According to HSE06 ΔSCF on r2SCAN geometries, an O atom (neighbours Zn at 1.98 Å (which has 4 O), In at 2.18 Å (5 O), In at 2.23 Å (6 O), Zn at 2.24 Å (3 O); 3.2 Å from the defect) at an O vacancy (charge 0; the missing O was bonded to 3 Zn; nearest metals Zn at 1.5 Å, Zn at 1.7 Å, Zn at 1.7 Å, Zn at 2.9 Å and Zn at 3.2 Å) in amorphous ternary oxide containing indium and zinc in a mole ratio of 1 to 2 (remark: not checked against measurements; a learned potential made the glass) has an O 1s core-level binding energy shift relative to the O average in the defect-free film of -0.11 eV.

At the HSE06 ΔSCF level, an O atom (bonded to 1 In at 2.08 Å and 2 Hf at 2.08 to 2.21 Å; 1.0 Å into the amorphous HfO2 from the interface) in a stack of a-HfO2 on a-InGaZn4O7 (remark: atoms' shifts narrowly missed their lab check; one small model of the interface) shows an O 1s XPS peak shift towards higher binding energy from the average position inside the amorphous HfO2 of -0.27 eV.

According to HSE06 ΔSCF on r2SCAN geometries, an O atom (of a hydroxyl; neighbours Ga at 1.87 Å (which has 4 O), In at 2.17 Å (5 O); H at 0.996 Å; 1.0 Å from the defect) at an O vacancy holding two H (charge +2; as one H on metal and a hydroxyl; the missing O was bonded to 1 Ga and 3 Zn; nearest metals Zn at 1.9 Å, Zn at 2.0 Å, Zn at 2.3 Å, Ga at 3.1 Å and Zn at 3.4 Å) in a-In–Ga–Zn–O with cation ratio In:Ga:Zn = 2:1:3 (remark: a learned potential made the glass; without the cell's charged background, about 0.2 eV higher per unit of positive charge) has an O 1s core-level binding energy shift relative to the O average in the defect-free film of 1.80 eV.

At the PBEsol ΔSCF on HSE06 geometries level, an O atom (bonded to 3 Zr at 2.02 to 2.25 Å; 4.0 Å from the defect's centre; 4.8 Å into the amorphous ZrO2 from the interface) at interstitial H (charge -1; 2.0 Å into the amorphous ZrO2 from the interface) in a stack of a-ZrO2 on a-Al2O3 (remark: atoms' shifts narrowly missed their lab check; one small model of the interface) shows an O 1s binding energy shift with respect to the same atom without the defect of -0.33 eV, an O 1s chemical shift due to initial-state effects, relative to the same atom in the defect-free system of -0.28 eV and a final-state component of the O 1s CLS vs. the same atom in the defect-free cell of -0.05 eV.

According to r2SCAN ΔSCF, an O atom (neighbours Ga at 1.87 Å (which has 5 O), Ga at 1.92 Å (4 O), Zn at 2.05 Å (5 O); 2.42 Å from the defect) at an O vacancy holding one H (charge -1; as H on metal; the missing O was bonded to 1 In, 2 Ga and 1 Zn; nearest metals Zn at 1.6 Å, Ga at 2.0 Å, Ga at 2.1 Å, In at 2.5 Å and Ga at 2.9 Å) in a-In–Ga–Zn–O with cation ratio In:Ga:Zn = 2:3:1 (remark: not checked against measurements; a learned potential made the glass; it may ionize in a larger cell; metals trap two of the electrons, and in HSE06 such forms are almost never as stable as charge +1; without the cell's charged background, about 0.2 eV higher per unit of positive charge) has an O 1s core-level binding energy shift relative to the O average in the defect-free film of -0.11 eV.

At the PBEsol ΔSCF on r2SCAN geometries level, Ga on Mg's site next to a vacancy of Mg in MgO (Fm-3m) (charge -1, atom: O with 5 Mg at 1.98 to 2.05 Å, 2.2 Å from the defect) (remark: such values missed their lab check) shows an O 1s core-level shift relative to the perfect crystal of -1.09 eV.

According to r2SCAN ΔSCF, an O atom (of a hydroxyl; neighbours Zn at 2.05 Å (which has 4 O), Zn at 2.08 Å (4 O), In at 2.48 Å (5 O); H at 0.968 Å; 0.97 Å from the defect) at an O vacancy holding two H (charge +2; as one H on metal and a hydroxyl; the missing O was bonded to 1 In, 1 Ga and 2 Zn; nearest metals Ga at 1.9 Å, Zn at 2.0 Å, In at 2.6 Å, Ga at 3.3 Å and Zn at 3.5 Å) in a-In–Ga–Zn–O with cation ratio In:Ga:Zn = 1:1:4 (remark: a learned potential made the glass; the structure isn't a minimum in HSE06; without the cell's charged background, about 0.2 eV higher per unit of positive charge) has an O 1s core-level binding energy shift relative to the O average in the defect-free film of 1.93 eV.

At the PBEsol ΔSCF on HSE06 geometries level, an O atom (bonded to 2 Si at 1.61 to 1.63 Å with an angle of 148°; 2.1 Å from the defect's centre; at the Si0.75Ge0.25/SiO2 interface at the channel's lower face) at a Si dangling bond (backed by two Ge and one O) with added Cl (charge 0; 0.5 Å into the amorphous SiO2 from the Si0.75Ge0.25/SiO2 interface at the channel's lower face) in a stack of HfO2/SiO2 on strained Si0.75Ge0.25(001) with the in-plane lattice constant of Si (remark: atoms' shifts narrowly missed their lab check; one small model of the interface; the alloy is an ordered stand-in) shows an O 1s binding energy shift with respect to the same atom without the defect of 0.07 eV, an O 1s chemical shift due to initial-state effects, relative to the same atom in the defect-free system of 0.07 eV and a final-state component of the O 1s CLS vs. the same atom in the defect-free cell of 0.00 eV.

At the PBEsol ΔSCF on HSE06 geometries level, an O atom (bonded to 3 Al at 1.75 to 1.82 Å; 3.4 Å from the defect's centre; 2.1 Å into the amorphous Al2O3 from the interface) at interstitial H (charge +1; 0.3 Å into the amorphous Al2O3 from the interface) in a stack of Al2O3 on In0.5Ga0.5As(001) (As-term.) (remark: atoms' shifts narrowly missed their lab check; one small model of the interface; the alloy is an ordered stand-in; includes a wider rearrangement of the stack) shows an O 1s binding energy shift with respect to the same atom without the defect of 0.66 eV, an O 1s chemical shift due to initial-state effects, relative to the same atom in the defect-free system of 0.72 eV and a final-state component of the O 1s CLS vs. the same atom in the defect-free cell of -0.06 eV.

At the LAK ΔSCF on r2SCAN geometries level, a hydroxyl's O at interstitial H (charge -1; with two electrons trapped on metals) in amorphous ternary oxide containing indium and zinc in a mole ratio of 5 to 1 (remark: a learned potential made the glass; without the cell's charged background, about 0.2 eV higher per unit of positive charge; most sites may ionize in a larger cell; some sites aren't minima in HSE06; most sites include a lasting rearrangement of the glass; most sites are probably less stable than at charge +1) shows an avg. ΔBE(O 1s) (29 sites, vs. mean O BE of the defect-free film) of 1.24 eV, a lowest O 1s core-level shift among 29 sites, relative to the mean O 1s binding energy of the defect-free film of 0.36 eV, an O 1s BE shift vs. the defect-free film's O mean (highest of 29 sites) of 2.13 eV, an O 1s core-level shift (CLS) from the mean O 1s binding energy of the defect-free film, averaged over the 7 sites with 2 In and 1 Zn nearest neighbours of 1.21 eV, an average O 1s chemical shift for oxygen bonded to 3 In (12 sites, relative to the mean oxygen binding energy in the defect-free film) of 1.47 eV and an O 1s core-level shift (CLS) from the mean O 1s binding energy of the defect-free film, averaged over the 4 sites with 1 In and 1 Zn nearest neighbours of 1.09 eV.

At the r2SCAN ΔSCF level, an O atom (neighbours Zn at 1.90 Å (which has 4 O), Zn at 1.96 Å (4 O), Zn at 1.97 Å (3 O), In at 2.19 Å (6 O); H at 2.14 Å; 2.02 Å from the defect) at an O vacancy with one H 3.1 Å away (charge -1; as H on metal; the missing O was bonded to 1 Ga and 2 Zn; the metals nearest to the vacant site are Zn at 1.6 Å, Ga at 1.6 Å, Zn at 2.2 Å, Zn at 2.6 Å and In at 3.3 Å) in a-In–Ga–Zn–O with cation ratio In:Ga:Zn = 2:1:1 (remark: not checked against measurements; a learned potential made the glass; the structure isn't a minimum in HSE06; it may ionize in a larger cell; metals trap two of the electrons, and in HSE06 such forms are almost never as stable as charge +1; without the cell's charged background, about 0.2 eV higher per unit of positive charge) shows an O 1s core-level binding energy shift relative to the O average in the defect-free film of -0.45 eV.

At the HSE06 ΔSCF on r2SCAN geometries level, an O atom (of a hydroxyl; neighbours In at 2.09 Å (which has 5 O), In at 2.28 Å (6 O), In at 2.41 Å (6 O); H at 0.972 Å; 0.97 Å from the defect) at interstitial H (charge +1; as a hydroxyl; nearest metals In at 2.5 Å, In at 2.5 Å, In at 2.8 Å, In at 3.0 Å and In at 3.3 Å) in a-In–Ga–Zn–O with cation ratio In:Ga:Zn = 4:1:1 (remark: a learned potential made the glass; without the cell's charged background, about 0.2 eV higher per unit of positive charge) shows an O 1s core-level binding energy shift relative to the O average in the defect-free film of 1.70 eV.

At the PBEsol ΔSCF on HSE06 geometries level, an O atom (bonded to 1 H at 1.00 Å and 2 Al at 1.76 to 1.80 Å; bonded to the added H; 1.2 Å into the amorphous Al2O3 from the interface) at an O vacancy with added H (charge +3; 1.6 Å into the amorphous Al2O3 from the interface) in a stack of amorphous Al2O3 on (-201) β-Ga2O3 (remark: atoms' shifts narrowly missed their lab check; one small model of the interface; the glass has partly ordered; includes a wider rearrangement of the stack; atoms move off their sites; the passivant doesn't stay bonded at the defect; includes this model's interface dipole) shows a ΔBE of the O 1s level relative to the mean β-Ga2O3 line without the defect of 2.47 eV, an initial-state part of the O 1s shift (relative to the mean line inside the β-Ga2O3 without the defect) of 1.06 eV and a final-state (screening) part of the O 1s shift (relative to the mean line inside the β-Ga2O3 without the defect) of 1.41 eV.

According to RPBE ΔSCF on r2SCAN+rVV10 geometries, an O atom (in ClMoO2; bonded to Mo; one of 2 alike) of the adsorbed product of the step MoO2Cl2 → MoO2Cl* + Cl* on clean Au(111) surface (adsorbed at a surface density of 0.86 × 10¹⁴ per cm²) (remark: not checked against measurements; the real surface's full reconstruction is left out; the product may have lower forms) has an O 1s binding energy shift relative to O bonded to Mo in gas-phase MoO2Cl2 (work function of the adsorbate-free surface added) of -3.51 eV.

At the HSE06 ΔSCF level, an O atom (bonded to 3 Hf at 2.00 to 2.17 Å; 2.4 Å from the defect's centre; 7.1 Å into the amorphous HfO2 from the other interface) at an O vacancy (charge 0; 6.6 Å into the amorphous HfO2 from the interface) in a stack of HfO2 on Si(001) (remark: atoms' shifts narrowly missed their lab check; one small model of the interface) shows an O 1s BE shift (reference: mean peak position inside the amorphous HfO2, defect absent) of -0.18 eV.

At the r2SCAN ΔSCF level, an O atom (of a hydroxyl; neighbours Ga at 1.90 Å (which has 4 O), Ga at 2.15 Å (6 O), In at 2.59 Å (5 O); H at 0.986 Å; 0.99 Å from the defect) at interstitial H (charge +1; as a hydroxyl; nearest metals Ga at 2.3 Å, Ga at 2.7 Å, In at 2.7 Å, Ga at 2.8 Å and Ga at 2.9 Å) in amorphous ternary oxide containing indium and gallium in a mole ratio of 1 to 2 (remark: a learned potential made the glass; includes a lasting rearrangement of the glass; without the cell's charged background, about 0.2 eV higher per unit of positive charge) shows an O 1s core-level binding energy shift relative to the O average in the defect-free film of 1.20 eV.

At the LAK ΔSCF on r2SCAN geometries level, the O atom (of those within 4 Å) whose 1s level changes most at an O vacancy (charge +2) in amorphous ternary oxide containing indium and gallium in a mole ratio of 2 to 1 (remark: not checked against measurements; a learned potential made the glass; without the cell's charged background, about 0.2 eV higher per unit of positive charge; some sites aren't minima in HSE06; some sites include a lasting rearrangement of the glass) shows an avg. ΔBE(O 1s) (35 sites, vs. mean O BE of the defect-free film) of 0.30 eV, a lowest O 1s core-level shift among 35 sites, relative to the mean O 1s binding energy of the defect-free film of -1.02 eV, an O 1s BE shift vs. the defect-free film's O mean (highest of 35 sites) of 1.30 eV, an O 1s core-level shift (CLS) from the mean O 1s binding energy of the defect-free film, averaged over the 11 sites with 2 In and 1 Ga nearest neighbours of 0.17 eV, an O 1s core-level shift (CLS) from the mean O 1s binding energy of the defect-free film, averaged over the 7 sites with 2 In and 2 Ga nearest neighbours of 0.49 eV and an average O 1s chemical shift for oxygen bonded to 3 In (5 sites, relative to the mean oxygen binding energy in the defect-free film) of 0.26 eV.

At the r2SCAN ΔSCF level, a defect pair of an In substitutional on Ga and a Li substitutional on Ga in β-Ga2O3 (C2/m) (charge -2, on the Ga site with 6 O at 1.94 to 2.07 Å, atom: O with 2 Ga at 1.81 to 1.97 Å, 1 Li at 2.10 Å and 1 In at 2.13 Å, 2.1 Å from the defect) (remark: such values missed their lab check) shows an O 1s binding energy shift with respect to the corresponding site in the pristine bulk of -1.38 eV, an O 1s binding energy minus its site-averaged value in the defect-free lattice of -1.28 eV, an initial-state contribution to the O 1s core-level shift relative to the same site in the perfect crystal of -1.52 eV and a ΔEB(O 1s) due to final-state effects (vs. the same site in the pristine host) of 0.14 eV.

At the HSE06 ΔSCF on r2SCAN geometries level, F on O's site next to a vacancy of Ge in α-quartz GeO2 (P3121) (charge -1, atom: O with 1 O at 1.48 Å and 1 Ge at 1.82 Å, part of the defect) (remark: such values missed their lab check) shows an O 1s core-level shift relative to the perfect crystal of 0.74 eV.

At the HSE06 ΔSCF on r2SCAN geometries level, an O atom (neighbours Ga at 1.84 Å (which has 5 O), Ga at 1.87 Å (4 O), Ga at 1.97 Å (6 O)) in amorphous In-Ga oxide (In:Ga = 1:5) (defect-free, quenched sample 8) (remark: not checked against measurements; a learned potential made the glass) shows an O 1s core-level binding energy shift relative to the O average in the defect-free film of -0.10 eV.

At the r2SCAN ΔSCF level, an O atom (neighbours Ga at 1.86 Å (which has 4 O), Ga at 1.94 Å (5 O), In at 2.23 Å (3 O); 2.61 Å from the defect) at an O vacancy with one H 2.6 Å away (charge -1; as H on metal; the missing O was bonded to 3 In; the metals nearest to the vacant site are In at 1.6 Å, In at 2.2 Å, In at 2.5 Å, In at 2.8 Å and Ga at 3.0 Å) in amorphous ternary oxide containing indium and gallium in a mole ratio of 3 to 1 (remark: not checked against measurements; a learned potential made the glass; it may ionize in a larger cell; metals trap two of the electrons, and in HSE06 such forms are almost never as stable as charge +1; without the cell's charged background, about 0.2 eV higher per unit of positive charge) shows an O 1s core-level binding energy shift relative to the O average in the defect-free film of 0.18 eV.

According to r2SCAN ΔSCF, an O atom (neighbours Zn at 1.95 Å (which has 4 O), In at 2.09 Å (5 O), In at 2.16 Å (6 O), In at 2.32 Å (6 O)) in amorphous In-Zn oxide (In:Zn = 1:3) (defect-free, quenched sample 7) (remark: not checked against measurements; a learned potential made the glass) has an O 1s core-level binding energy shift relative to the O average in the defect-free film of 0.20 eV.

At the r2SCAN ΔSCF on HSE06 geometries level, an O atom (bonded to 2 Si at 1.62 to 1.64 Å with an angle of 146°; 1.8 Å from the defect's centre; 2.6 Å into the amorphous SiO2 from the interface) at interstitial H (charge +1; 1.7 Å into the amorphous SiO2 from the interface) in a stack of monoclinic HfO2(001) film on an amorphous SiO2 substrate (remark: atoms' shifts narrowly missed their lab check; one small model of the interface; includes this model's interface dipole) shows an O 1s core-level shift (CLS) referenced to the mean binding energy within the m-HfO2 in the absence of the defect of 2.52 eV.

According to r2SCAN ΔSCF on HSE06 geometries, an O atom (bonded to 1 Si at 1.61 Å, 1 Zn at 1.97 Å and 1 In at 2.37 Å; 5.7 Å from the defect's centre; 0.1 Å into the amorphous SiO2 from the interface) at an O vacancy with added H (charge +1; 1.0 Å into the amorphous InGaZnO4 from the interface) in a stack of amorphous SiO2 on amorphous InGaZnO4 (model 2) (remark: atoms' shifts narrowly missed their lab check; one small model of the interface; includes a wider rearrangement of the stack; includes this model's interface dipole) has an O 1s BE shift (reference: mean peak position inside the amorphous InGaZnO4, defect absent) of 0.50 eV.

According to LAK ΔSCF on r2SCAN geometries, an O atom (neighbours In at 2.01 Å (which has 6 O), In at 2.10 Å (6 O), In at 2.11 Å (6 O)) in a-In–Ga–Zn–O with cation ratio In:Ga:Zn = 10:1:1 (quenched structure 7, no defects) (remark: not checked against measurements; a learned potential made the glass) has an O 1s core-level binding energy shift relative to the O average in the defect-free film of -0.85 eV.

At the HSE06 ΔSCF level, an O atom (bonded to 1 H at 0.97 Å and 2 Ga at 1.91 to 1.98 Å; bonded to the added H; 3.5 Å into the amorphous InGa3Zn2O8 from the interface) at an O vacancy with added 2 H (charge +2; 5.9 Å into the amorphous InGa3Zn2O8 from the interface) in a stack of a-HfO2 on a-InGa3Zn2O8 (remark: atoms' shifts narrowly missed their lab check; one small model of the interface; includes a wider rearrangement of the stack; atoms move off their sites; the passivant doesn't stay bonded at the defect) shows an O 1s BE shift (reference: mean peak position inside the amorphous InGa3Zn2O8, defect absent) of 1.57 eV.

According to PBEsol ΔSCF on HSE06 geometries, an O atom (bonded to 2 Hf at 2.03 to 2.04 Å and 1 Zn at 2.07 Å; 2.4 Å from the defect's centre; 1.5 Å into the amorphous HfO2 from the interface) at an O vacancy with added NH (charge 0; 0.1 Å into the amorphous In3GaZn2O8 from the interface) in a stack of a-HfO2 on a-In3GaZn2O8 (remark: atoms' shifts narrowly missed their lab check; one small model of the interface; a lower structure may be missing) has an O 1s binding energy shift with respect to the same atom without the defect of -0.04 eV, an O 1s chemical shift due to initial-state effects, relative to the same atom in the defect-free system of -0.02 eV and a final-state component of the O 1s CLS vs. the same atom in the defect-free cell of -0.02 eV.

At the r2SCAN ΔSCF on r2SCAN+rVV10 geometries level, an O atom (in CO2; bonded to C, and to Si of the surface) of reacted CO2 (inserted into a surface Si-Si bond) on (2×1)-reconstructed Si(100) surface with one Si–NH2 and one Si–H per dimer, all Si–NH2 on the same side of the row (adsorbed at a surface density of 0.85 × 10¹⁴ per cm²) (remark: not checked against measurements; other products may be lower) shows an O 1s XPS chemical shift referenced to the O atom bonded to C in the free CO2 molecule of -5.19 eV, an O 1s BE shift, initial-state part (reference: O bonded to C in gas-phase CO2) of -1.70 eV and an O 1s BE shift due to final-state effects, referenced to O bound to C in CO2 vapor of -3.49 eV.

At the HSE06 ΔSCF on r2SCAN geometries level, an O atom (neighbours Ga at 1.82 Å (which has 4 O), Ga at 1.94 Å (4 O), Ga at 1.94 Å (5 O); H at 2.29 Å; 2.29 Å from the defect) at an O vacancy with one H 2.2 Å away (charge -1; as H on metal; the missing O was bonded to 2 Ga and 1 Zn; the metals nearest to the vacant site are Ga at 1.4 Å, Ga at 1.6 Å, Zn at 2.4 Å, Ga at 2.7 Å and Zn at 3.1 Å) in amorphous Ga-Zn oxide (Ga:Zn = 5:1) (remark: not checked against measurements; a learned potential made the glass; metals trap two of the electrons; without the cell's charged background, about 0.2 eV higher per unit of positive charge) shows an O 1s core-level binding energy shift relative to the O average in the defect-free film of -0.70 eV.

According to HSE06 ΔSCF on r2SCAN geometries, a defect pair of a W substitutional on Hf and an Y substitutional on Hf in ZrHfO4 (Pc) (polar orthorhombic phase, Hf and Zr in alternate (001) planes, charge +1, atom: O with 1 W at 1.82 Å, 1 Zr at 2.36 Å and 1 Y at 2.40 Å, 1.8 Å from the defect) (remark: such values missed their lab check) has an O 1s binding energy shift with respect to the corresponding site in the pristine bulk of 1.22 eV and an O 1s binding energy minus its site-averaged value in the defect-free lattice of 0.98 eV.

At the PBEsol ΔSCF on r2SCAN geometries level, a defect pair of a Si substitutional on Y and a vacant O site in cubic Y2O3 (Ia-3) (charge -1, on the Y site with 6 O at 2.25 to 2.33 Å, atom: O with 1 Si at 1.73 Å and 3 Y at 2.38 to 2.42 Å, 1.7 Å from the defect) (remark: such values missed their lab check) shows an O 1s core-level shift relative to the perfect crystal of 0.56 eV.

According to HSE06 ΔSCF on r2SCAN+rVV10 geometries, an O atom (bonded to H and P; donating an H bond to O; one of 2 alike) of intact adsorbed BuPO3H2 on monoclinic ZrO2(-111) hydroxylated to 4.5 bridged OH groups/nm² (adsorbed at a surface density of 0.75 × 10¹⁴ per cm²) (remark: not checked against measurements; at best metastable, as a reacted form is lower) has a core-level O 1s binding-energy shift (relative to O bonded to H and P in gaseous BuPO3H2) of -2.13 eV.